Calculations on Cu2Ga2Te3S in C2 with r²SCAN+rVV10 and r²SCAN yield a largest thickness-shear coupling k² of 0.2 %, a maximum effective transverse piezoelectric coefficient e31,f of 0.15 C/m2 and a largest piezoelectric energy harvesting (PEH) figure of merit of 0.2 GPa.
With r²SCAN+rVV10 and r²SCAN, we obtain for Janus SnSeS a largest thickness-shear coupling k² of 0.3 %, a maximum effective transverse piezoelectric coefficient e31,f of 0.20 C/m2 and a largest piezoelectric energy harvesting (PEH) figure of merit of 0.24 GPa.
Calculations on tetragonal Ag₂ZnSiTe₄ in I4̄2m, #121 with r²SCAN+rVV10 and r²SCAN yield a largest thickness-shear coupling k² of 0.0 %, a maximum effective transverse piezoelectric coefficient e31,f of 0.04 C/m2 and a largest piezoelectric energy harvesting (PEH) figure of merit of 0.02 GPa.
With DFT-r2SCAN, we obtain for cubic Ca₃LaP₃ in P2₁3, #198 a largest thickness-shear coupling k² of 1.4 %, a maximum effective transverse piezoelectric coefficient e31,f of 0.36 C/m2 and a largest piezoelectric energy harvesting (PEH) figure of merit of 0.59 GPa.
Calculations on LaBiCu2O2S2 in P4mm with DFT-r2SCAN yield a largest thickness-shear coupling k² of 25.0 %, a maximum effective transverse piezoelectric coefficient e31,f of 2.01 C/m2 and a largest piezoelectric energy harvesting (PEH) figure of merit of 11.5 GPa.
With DFT-r2SCAN, we obtain for monoclinic ordered MgGeAs₁.₅P₀.₅ in C2, #5 a largest thickness-shear coupling k² of 0.3 %, a maximum effective transverse piezoelectric coefficient e31,f of 0.11 C/m2 and a largest piezoelectric energy harvesting (PEH) figure of merit of 0.1 GPa.
With DFT-r2SCAN, we obtain for tetragonal Zr₂Ni₂AlBi in I4̄2d, #122 a largest thickness-shear coupling k² of 0.0 %, a maximum effective transverse piezoelectric coefficient e31,f of 0.07 C/m2 and a largest piezoelectric energy harvesting (PEH) figure of merit of 0.02 GPa.
Calculations on rhombohedral GeTe with r²SCAN+rVV10 and r²SCAN yield a largest thickness-shear coupling k² of 27.2 %, a maximum effective transverse piezoelectric coefficient e31,f of 3.29 C/m2 and a largest piezoelectric energy harvesting (PEH) figure of merit of 9.6 GPa.
With r²SCAN and HSE06, we obtain for orthorhombic Sr₃O₂(AsO₄) in Cmc2₁, #36 a largest thickness-shear coupling k² of 0.5 %, a maximum effective transverse piezoelectric coefficient e31,f of 0.23 C/m2 and a largest piezoelectric energy harvesting (PEH) figure of merit of 0.58 GPa.
With r²SCAN+rVV10 and r²SCAN, we obtain for tetragonal CdAs₂ in I4₁22, #98 a largest thickness-shear coupling k² of 0.4 %, a maximum effective transverse piezoelectric coefficient e31,f of 0.22 C/m2 and a largest piezoelectric energy harvesting (PEH) figure of merit of 0.3 GPa.
With r²SCAN+rVV10 and r²SCAN, we obtain for triclinic SrAg₂SiSe₃S in P1, #1 a largest thickness-shear coupling k² of 2.3 %, a maximum effective transverse piezoelectric coefficient e31,f of 0.37 C/m2 and a largest piezoelectric energy harvesting (PEH) figure of merit of 1.0 GPa.
With r²SCAN+U and HSE06, we obtain for triclinic Sr₃LaMn₂W₂O₁₂ in P1, #1 a largest thickness-shear coupling k² of 0.7 %, a maximum effective transverse piezoelectric coefficient e31,f of 0.32 C/m2 and a largest piezoelectric energy harvesting (PEH) figure of merit of 0.43 GPa.
With r²SCAN+U and HSE06, we obtain for tetragonal FeSnSbO₆ in P4₂nm, #102 a largest thickness-shear coupling k² of 0.0 %, a maximum effective transverse piezoelectric coefficient e31,f of 0.04 C/m2 and a largest piezoelectric energy harvesting (PEH) figure of merit of 0.02 GPa.
With r²SCAN and PBEsol+U, we obtain for Y6NiSi2S14 in P3 a largest thickness-shear coupling k² of 28.3 %, a maximum effective transverse piezoelectric coefficient e31,f of 2.21 C/m2 and a largest piezoelectric energy harvesting (PEH) figure of merit of 19.5 GPa.
Calculations on alpha-GaPO₄ in P3₁21, #152 with DFT-r2SCAN yield a largest thickness-shear coupling k² of 4.5 %, a maximum effective transverse piezoelectric coefficient e31,f of 0.33 C/m2 and a largest piezoelectric energy harvesting (PEH) figure of merit of 2.2 GPa.
With DFT-r2SCAN, we obtain for orthorhombic ZnInON in Pca2₁, #29 a largest thickness-shear coupling k² of 11.2 %, a maximum effective transverse piezoelectric coefficient e31,f of 1.39 C/m2 and a largest piezoelectric energy harvesting (PEH) figure of merit of 14.5 GPa.
Calculations on trigonal SiC in P3m1, #156 with DFT-r2SCAN yield a largest thickness-shear coupling k² of 0.0 %, a maximum effective transverse piezoelectric coefficient e31,f of 0.04 C/m2 and a largest piezoelectric energy harvesting (PEH) figure of merit of 0 GPa.
Calculations on hexagonal KSnAs in P6₃mc, #186 with r²SCAN+rVV10 and r²SCAN yield a largest thickness-shear coupling k² of 1.5 %, a maximum effective transverse piezoelectric coefficient e31,f of 0.14 C/m2 and a largest piezoelectric energy harvesting (PEH) figure of merit of 0.27 GPa.
With r²SCAN+rVV10 and r²SCAN, we obtain for tetragonal AuScTe₂ in P4̄2₁m, #113 a largest thickness-shear coupling k² of 6.8 %, a maximum effective transverse piezoelectric coefficient e31,f of 0.84 C/m2 and a largest piezoelectric energy harvesting (PEH) figure of merit of 4.1 GPa.
With r²SCAN and HSE06, we obtain for hexagonal Eu₇Cl₂F₁₂ in P6̄, #174 a largest thickness-shear coupling k² of 2.5 %, a maximum effective transverse piezoelectric coefficient e31,f of 0.38 C/m2 and a largest piezoelectric energy harvesting (PEH) figure of merit of 1.7 GPa.
Calculations on trigonal Ca₃Al₃TaSi₂O₁₄ in P321, #150 with DFT-r2SCAN yield a largest thickness-shear coupling k² of 3.0 %, a maximum effective transverse piezoelectric coefficient e31,f of 0.77 C/m2 and a largest piezoelectric energy harvesting (PEH) figure of merit of 4.8 GPa.
With DFT-r2SCAN, we obtain for SrAl2O4 in C2 a largest thickness-shear coupling k² of 7.2 %, a maximum effective transverse piezoelectric coefficient e31,f of 0.46 C/m2 and a largest piezoelectric energy harvesting (PEH) figure of merit of 2.0 GPa.
Calculations on orthorhombic RuSeS in Pmn2₁, #31 with DFT-r2SCAN yield a largest thickness-shear coupling k² of 0.0 %, a maximum effective transverse piezoelectric coefficient e31,f of 0.12 C/m2 and a largest piezoelectric energy harvesting (PEH) figure of merit of 0.08 GPa.
Calculations on tetragonal Cu₄HfTe₄ in I4̄2m, #121 with r²SCAN+rVV10 and r²SCAN yield a largest thickness-shear coupling k² of 0.0 %, a maximum effective transverse piezoelectric coefficient e31,f of 0.03 C/m2 and a largest piezoelectric energy harvesting (PEH) figure of merit of 0.01 GPa.